HSE06 gives the Si_{B}-V_{N} complex in c-boron nitride (charge 0, spin 1, about C3v symmetry, nucleus: B with 4 N at 1.55 to 1.58 Å, 2.65 Å from the atom with the most spin, mean of 6 alike) (remark: in a test radical the isotropic part was over 25% off the all-electron value) an isotropic ¹¹B hyperfine coupling a of 2.40 MHz and an axial ¹¹B hyperfine coupling b (A∥ = a + 2b) of 0.71 MHz.